| Compound | Space group | Functional | E_form [eV atom⁻¹] |
|---|---|---|---|
| GaLi2Mg | Fm-3m | r²SCAN | -0.21 |
| OsPd2Zr6 | P-62m | PBEsol | -0.36 |